First-principles data

We ran hybrid DFT (HSE06) on substitutional La on the Al site in Al<sub>8</sub>SbAs<sub>7</sub> (F-43m) (ordered alloy, 16e site, CN = 4 (As), mean bond 2.48 Å) and found that its nearest-neighbour La–As distance, charge state 0 is 2.82 angstrom and its La displacement from the ideal lattice site, charge state 0 is 0.78 angstrom. We ran DFT (r2SCAN) on lattice diffusion of In in Ru (remark: this method missed its lab check) and found that its relative energy of substitutional In, referenced to the most stable In state there is 0.00 eV and its relative stability of the In_Ru–V_Ru pair (energy above the most stable In state there) is 2.29 eV. When the reaction cyclo[CH(SiCl<sub>2</sub>)CHCHCHCH]* → cyclo[CH(SiCl)CHCHCHCH]* + Cl* on Mo/Si-terminated tetragonal MoSi<sub>2</sub>(110) is calculated with harmonic transition-state theory on rev-vdW-DF2 (remark: this method missed its lab check on barriers), the log10 k<sub>f</sub>(200 °C) in s⁻¹ is 12.2, the log10 k<sub>f</sub>(300 °C) in s⁻¹ is 12.3, the log10 k<sub>f</sub>(400 °C) in s⁻¹ is 12.4 and the log10 of the reverse rate coefficient in s⁻¹ per surface site at 300 °C, for unit coverages of the reacting species is 11.6. When a C atom (in C8H24N4Ta; bonded to 3 H and N; one of 8 alike) of the adsorbed product of the step O-H* + Ta(NMe2)5 → O-Ta(NMe2)4* + HNMe2 on hydroxylated monoclinic HfO2(-111), with 2.3 terminal OH, 2.3 bridging OH and 2.3 H2O per nm² (coverage 0.76 per nm²) is calculated with r2SCAN+rVV10 (remark: the product may have lower forms), the distance from C to its nearest bonded H neighbour is 1.09 angstrom, the maximum C–H bond length is 1.10 angstrom, the interatomic distance between bonded C and N atoms is 1.47 angstrom and the height above the topmost non-hydrogen atom of the adsorbate-free surface is 1.6 angstrom. We ran HSE06 on r2SCAN geometries on an O atom (bonded to 2 In and 2 Zn at 1.98 to 2.23 Å) in amorphous indium zinc oxide with an atomic In:Zn ratio of 2:1 (undefected host, quenched structure no. 6) (remark: such values missed their lab check; a learned potential made the glass) and found that its ¹⁷O quadrupolar coupling constant C_Q is 1.50 MHz. When a Zn atom (bonded to 4 O; 3.49 Å from the defect) at an O vacancy holding one H (charge +1; as H on metal; the missing O was bonded to 2 Ga and 2 Zn; nearest metals Ga at 1.8 Å, Ga at 1.9 Å, Zn at 2.5 Å, Zn at 2.7 Å and Zn at 3.3 Å) in amorphous mixed oxide of indium, gallium and zinc in the atomic proportions 1:1:4 is calculated with HSE06 on r2SCAN geometries (remark: such values missed their lab check; a learned potential made the glass; includes a lasting rearrangement of the glass), the C_Q(⁶⁷Zn) is 14.3 MHz. We ran rev-vdW-DF2 on Si2Cl6 adsorbed on Si-terminated Mo3Si(110) precovered with 14.8 O per nm² (1.35 nm² cell) (remark: the surface itself rearranges; the layer rearranges into a lower form than its reference; the layer has a lower arrangement that the search missed) and found that its longest Cl–Si bond in the adsorbed species is 2.05 angstrom and its length of the Si–Si bond in the adsorbed state is 2.34 angstrom. When an In atom (with a share of the trapped electrons; neighbours O at 2.15, 2.20, 2.24, 2.27 and 2.44 Å; nearest metal In at 2.93 Å; 1.95 Å from the defect) at an O vacancy (charge 0; the missing O was bonded to 3 In and 1 Zn; nearest metals In at 2.0 Å, In at 2.1 Å, Zn at 2.5 Å, In at 2.7 Å and Zn at 2.9 Å) in amorphous mixed oxide of indium, gallium and zinc in the atomic proportions 3:1:1 is calculated with LAK on r2SCAN geometries (remark: such values missed their lab check, which had only other elements; a learned potential made the glass; it may ionize in a larger cell), the nuclear quadrupole interaction constant C_Q(¹¹⁵In) is -114 MHz and the electric-field-gradient (EFG) asymmetry η is 0.80. We ran RPBE on rescaled rev-vdW-DF2 geometries on stepped Mo(321) with one Mo atom at a depth of 2.3 Å replaced by Nb (remark: the same calculation in rev-vdW-DF2 missed its lab check on pure metals) and found that its E<sub>f</sub>(Nb_Mo) with respect to solid Nb and Mo is -0.37 eV and its energy of segregation from the corresponding site 4.0 Å deep to this site (negative if favorable) is -0.01 eV. When amorphous tin zinc oxide (Sn:Zn = 1:1 in atomic ratio) with interstitial hydrogen (site-averaged value) is calculated with HISS (remark: a learned potential made the glass; not checked against measurements; leaves out levels buried in the valence band, so may be too shallow; some of its traps are shallow in r2SCAN, and may ionise in a larger cell), the occupied KS defect state energy referenced to the conduction-band minimum in the -1 charge state, as OH beside two trapped electrons is -1.48 eV. We ran hybrid DFT (HSE06) on a P–H defect pair (P<sub>Si</sub>–H<sub>i</sub>) in alpha-quartz silicon(IV) oxide (P3<sub>2</sub>21) (M<sub>tot</sub> = 1 μ_B at q = -1, M<sub>tot</sub> = 0 μ_B at q = -2, metastable state at q = -2) (remark: one charge is never the lowest (negative U); a lower electronic state was found; the pair isn't bound at some charges; such values missed their lab check) and found that its lattice relaxation energy in charge state -1, starting from the relaxed structure of charge state -2 is 2.49 eV and its lattice relaxation energy in charge state -2, starting from the relaxed structure of charge state -1 is 2.12 eV. We ran PBEsol ΔSCF on r2SCAN+rVV10 geometries on a Br atom (no bond to the surface; accepting 3 H bonds from N) of reacted HBr (split into Br (with no bond to the surface) and H (on N)) on TiN(111), with a full layer of NH in the places of the next N (coverage 1.08 per nm²) (remark: not checked against measurements; an idealized termination; other products may be lower) and found that its Br 3d5/2 binding energy shift relative to Br bonded to H in gas-phase HBr (work function of the adsorbate-free surface added) is -7.20 eV. We ran HSE06 on r2SCAN geometries on a Ga atom (bonded to 4 O; 2.28 Å from the defect) at an O vacancy holding one H (charge -1; as H on metal; the missing O was bonded to 3 Ga; nearest metals Ga at 1.5 Å, Ga at 1.5 Å, Ga at 1.8 Å, Ga at 3.3 Å and Ga at 3.5 Å) in amorphous gallium zinc oxide with an atomic Ga:Zn ratio of 5:1 (remark: such values missed their lab check; a learned potential made the glass; metals trap two of the electrons) and found that its ⁷¹Ga quadrupole coupling constant (C_Q) is 14.1 MHz. We ran DFT (r2SCAN) on a Ga atom (bonded to 4 O; 3.77 Å from the defect) at interstitial H (charge +1; as a hydroxyl; nearest metals Zn at 2.3 Å, Zn at 2.4 Å, Zn at 2.4 Å, Zn at 2.6 Å and Ga at 3.6 Å) in amorphous Ga-Zn oxide (Ga:Zn = 1:1) (remark: such values missed their lab check; a learned potential made the glass) and found that its ⁷¹Ga quadrupole coupling constant (C_Q) is 6.6 MHz and its electric-field-gradient (EFG) asymmetry η is 0.61. When a Be–vacancy defect pair (Be<sub>Ga</sub>–V<sub>Ga</sub>) in gallium mononitride (GaN) (charge -2, spin 1, about C1 symmetry, nucleus: Ga with 4 N at 1.92 to 1.96 Å, 5.23 Å from the atom with the most spin) is calculated with r2SCAN on HSE06 geometries (remark: the isotropic part lacks core polarization; in a test radical the isotropic part was over 25% off the all-electron value), the ⁶⁹Ga isotropic hyperfine coupling is -50.3 MHz and the axial hyperfine coupling constant b of ⁶⁹Ga (with A∥ = a + 2b) is 0.53 MHz. When a Cu–Li defect pair (Cu<sub>Ga</sub>–Li<sub>i</sub>) in gallium monoarsenide (GaAs) (ground-state configuration in each charge state) is calculated with DD-r2SCAN, the V<sub>rel</sub> (q = 0) is 1.3 Å³, the min. slope of formation energy vs. (001) biaxial tensile strain across orientational variants of the defect, charge 0 is -7 meV/%, the max. slope of formation energy vs. (001) biaxial tensile strain across orientational variants of the defect, charge 0 is -7 meV/%, the lowest slope of formation energy vs. tensile strain among defect orientations, uniaxial stress along [110], charge 0 is -25 meV/% and the rate of change of the formation energy with uniaxial-stress tensile strain along [110], q = 0, highest value over orientations is 18 meV/%.